First-principles data

ZnO:V (P63mc, [V] = 2.6×10²¹ cm⁻³, 6.25% of Zn sites), periodic array of neutral dopants, at the undoped r2SCAN lattice, no spin-orbit coupling by HSE06 on r2SCAN geometries (remark: not checked against measurements) => calculated mean energy of the majority-spin impurity band in the gap (above the valence band edge) 0.85 eV, calculated bottom of the majority-spin impurity band in the gap (above the valence band edge) 0.79 eV, calculated top of the majority-spin impurity band in the gap (above the valence band edge) 0.92 eV, filling of the majority-spin impurity band in the gap 100 %, share on V of the majority-spin impurity band in the gap 75 %, share on V's neighbors of the majority-spin impurity band in the gap 16 %
2H-MoTe2 (P63/mmc) substitutionally doped with nitrogen to 5.4×10²⁰ cm⁻³ (2.08% of the tellurium sites), bulk layered crystal, periodic array of neutral dopants, at the undoped r2SCAN+rVV10 lattice, no spin-orbit coupling by LAK on r2SCAN+rVV10 geometries (remark: not checked against measurements; its carriers are neither clearly free nor bound; the valence band edge is ill-defined) => calculated mean energy of the majority-spin impurity band in the gap (above the valence band edge) 0.07 eV, calculated bottom of the majority-spin impurity band in the gap (above the valence band edge) -0.03 eV, calculated top of the majority-spin impurity band in the gap (above the valence band edge) 0.17 eV, filling of the majority-spin impurity band in the gap 97 %, share on N of the majority-spin impurity band in the gap 7 %, share on N's neighbors of the majority-spin impurity band in the gap 15 %
GaN:Pb (P63mc, [Pb] = 2.7×10²¹ cm⁻³, 6.25% of Ga sites), periodic array of neutral dopants, at the undoped r2SCAN lattice, no spin-orbit coupling by HSE06 on r2SCAN geometries (remark: not checked against measurements; its carriers are neither clearly free nor bound) => calculated mean energy of the majority-spin impurity band in the gap (above the valence band edge) 2.61 eV, calculated bottom of the majority-spin impurity band in the gap (above the valence band edge) 1.65 eV, calculated top of the majority-spin impurity band in the gap (above the valence band edge) 2.98 eV, filling of the majority-spin impurity band in the gap 91 %, share on Pb of the majority-spin impurity band in the gap 34 %, share on Pb's neighbors of the majority-spin impurity band in the gap 53 %
GaN:Ti (P63mc, [Ti] = 1.2×10²¹ cm⁻³, 2.78% of Ga sites), periodic array of neutral dopants, at the undoped r2SCAN lattice, site symmetry m, no spin-orbit coupling by HSE06 on r2SCAN geometries (remark: not checked against measurements; another form is close in energy, and other methods may prefer it) => calculated mean energy of the majority-spin impurity band in the gap (above the valence band edge) 2.49 eV, calculated bottom of the majority-spin impurity band in the gap (above the valence band edge) 2.44 eV, calculated top of the majority-spin impurity band in the gap (above the valence band edge) 2.55 eV, filling of the majority-spin impurity band in the gap 100 %, share on Ti of the majority-spin impurity band in the gap 82 %, share on Ti's neighbors of the majority-spin impurity band in the gap 6 %
ZnO (space group P63mc) with 1.39% Mn occupancy of the Zn sites (5.9×10²⁰ Mn atoms per cm³), periodic array of neutral dopants, at the undoped r2SCAN lattice, no spin-orbit coupling by TASK on r2SCAN geometries (remark: not checked against measurements) => calculated mean energy of the majority-spin impurity band in the gap (above the valence band edge) 0.62 eV, calculated bottom of the majority-spin impurity band in the gap (above the valence band edge) 0.60 eV, calculated top of the majority-spin impurity band in the gap (above the valence band edge) 0.65 eV, filling of the majority-spin impurity band in the gap 100 %, share on Mn of the majority-spin impurity band in the gap 60 %, share on Mn's neighbors of the majority-spin impurity band in the gap 26 %